Calculated properties

formula; space group; case; method; magnetization M [μB per atom]
lanthanum chromium arsenide (LaCrAs₂); R-3m; (11-20) face, 6.0 Å film; HSE06 hybrid DFT; 0.78